Calculated properties

r²SCAN+rVV10 predicts that orthorhombic BaIBr (111) [Pnma, #62] has a surface energy of 0.4 J m⁻².
r²SCAN+rVV10 gives orthorhombic BaPd3Si (010) [Imma, #74] a surface energy of 1.3 J m⁻².
PBEsol gives orthorhombic Ti3IrN (121) [Imma, #74] a surface energy of 2.4 J m⁻².
r2SCAN predicts that orthorhombic ScTi2N3 (010) [Immm, #71] has a surface energy of 1.4 J m⁻².
r²SCAN+rVV10 gives rock salt CdTe (221) [Fm-3m, #225] (remark: perhaps lowered by a distortion) a surface energy of 0.5 J m⁻².
r²SCAN+U predicts that hexagonal LiNiBO3 (30-32) [P-6, #174] (remark: may be polar) has a surface energy of 1.2 J m⁻².
r²SCAN+rVV10 gives the (11-2) surface of Ag3Sb4Te8 [P2/m] (remark: perhaps lowered by a distortion) a surface energy of 0.2 J m⁻².
r²SCAN+U gives orthorhombic perovskite CaMnO3 (001) a surface energy of 1.4 J m⁻².
r2SCAN predicts that the (0001) surface of Sn5W8O22 [P63/m] (remark: may be polar) has a surface energy of 1.1 J m⁻².
r2SCAN gives orthorhombic MgSbF5 (101) [Pnma, #62] a surface energy of 0.3 J m⁻².
r2SCAN gives hexagonal Ti6ZnSn (0001) [P-6m2, #187] a surface energy of 1.7 J m⁻².
r2SCAN predicts that monoclinic Ti4Cu2In5 (100) [P2/m, #10] has a surface energy of 1.1 J m⁻².
r²SCAN+rVV10 gives rhombohedral BaGa2I6 (2-1-16) [R3, #146] a surface energy of 0.2 J m⁻².
r2SCAN gives tetragonal ScNbSb (001) [I4/mmm, #139] a surface energy of 0.8 J m⁻².
r2SCAN gives cubic Ba2DyBiO6 (100) [Fm-3m, #225] a surface energy of 1.1 J m⁻².
r2SCAN gives the (10-14) surface of Y2Cu7 [R-3m] a surface energy of 1.5 J m⁻².
r2SCAN predicts that orthorhombic SrPrCuSe3 (101) [Pnma, #62] has a surface energy of 0.5 J m⁻².
r2SCAN predicts that monoclinic Hf2Zr3N4 (010) [C2/m, #12] has a surface energy of 1.6 J m⁻².
r2SCAN gives trigonal Rb2GeF6 (01-12) a surface energy of 0.2 J m⁻².
r²SCAN+rVV10 gives the (110) surface of Ag4HgGe2S7 [Cc] a surface energy of 0.4 J m⁻².
r²SCAN+rVV10 gives monoclinic Ag2CdSnTe2Se2 (100) [C2, #5] a surface energy of 0.3 J m⁻².
r²SCAN+rVV10 predicts that rhombohedral ZnPbBiSb (02-21) [R3m, #160] has a surface energy of 0.5 J m⁻².
r2SCAN gives cubic TiVRe2 (221) [Fm-3m, #225] a surface energy of 3.5 J m⁻².
r²SCAN+rVV10 predicts that hexagonal Zr2NiAs2 (10-14) [P63/mmc, #194] (spin polarisation off) has a surface energy of 1.6 J m⁻².